[DFT-HSE06] α-quartz SiO2 [P3221], C on Si's site next to Zr on Si's site, charge +1, spin 1/2, about C1 symmetry, nucleus: Si with 4 O at 1.60 to 1.63 Å, 3.4 Å from the atom with the most spin (remark: the isotropic part lacks core polarization): principal ²⁹Si hyperfine value (smallest in size) = 0.54 MHz, principal ²⁹Si hyperfine value (middle in size) = 1.99 MHz, principal ²⁹Si hyperfine value (largest in size) = 2.13 MHz
[PBE0-D3(BJ)//ωB97X-D3(BJ)] the gas-phase ligand exchange Ta(CH3)Cl4 + Al(CH3)3 → Ta(CH3)2Cl3 + Al(CH3)2Cl (remark: not checked against measurements): reaction enthalpy at 298 K = -32.6 kJ/mol
[ωB97M-V/SMD//B3LYP-D4] third transition state in the aqueous cleavage of the Si-N bond of Si(OSiH3)2(NH2)-NHSiH3 (a cluster model of silicon oxynitride) by water (helped by NH3), 3 further explicit waters, etchant at 1 mol/L, associative path; at this point: H transfer: Si-N Wiberg bond order (bond to the leaving group) = 0.76, intrinsic atomic orbital charge on the central Si = 1.78 e, intrinsic atomic orbital charge on the leaving N = -1.17 e
[rev-vdW-DF2] O/Rh(111) penetration TS, O adlayer at 14.2 atoms nm⁻², 8 per cell, its weakest-bound atom between the most stable site no deeper than 2.15 Å and the most stable site 2.15–4.3 Å deep, other adatoms left on the surface: height of O above the clean surface's top atoms = -1.94 Å, distance from O to the nearest Rh = 1.85 Å, distance from O to the nearest other O of the layer = 3.93 Å, Bader charge of O = -0.80 e
[PBEsol on r²SCAN geometries] tantalum monocarbide [Fm3̄m], lanthanum diffusing by the vacancy mechanism, Ta-site substitutional–vacancy pair, vacancy also on the Ta site (remark: the same calculation in r2SCAN missed its lab check): activation energy of diffusion at a fixed vacancy concentration = 5.19 eV
[DFT-HSE06] gallium(III) nitride, nearest-neighbor Zn_{Ga}–Ca_{Ga} pair, charge -1, spin 1/2, about Cs symmetry, nucleus: Zn with 4 N at 2.00 to 2.03 Å, part of the defect, 2.03 Å from the atom with the most spin (remark: the isotropic part lacks core polarization): isotropic ⁶⁷Zn hyperfine coupling a = -22.3 MHz, axial ⁶⁷Zn hyperfine coupling b (A∥ = a + 2b) = 2.77 MHz
[rev-vdW-DF2] O adatoms on Al-terminated D023-ZrAl₃(110), 1.47 nm² surface supercell (remark: the surface itself rearranges; lies above a mixture of thinner and denser layers in rev-vdW-DF2): work function (8.2 per nm²) = 4.72 eV, mean Bader charge per adsorbate (8.2 per nm²) = -1.67 e, work function (12.2 per nm²) = 4.96 eV, mean Bader charge per adsorbate (12.2 per nm²) = -1.67 e, work function (16.3 per nm²) = 5.38 eV
[r²SCAN with semicore states] amorphous indium gallium zinc oxide with an atomic ratio of In:Ga:Zn = 1:2:1, O atom (bonded to 2 In and 2 Zn at 2.00 to 2.33 Å), melt-quench model no. 6, without defects (remark: such values missed their lab check; a learned potential made the glass): quadrupole coupling C_Q of ¹⁷O = 1.64 MHz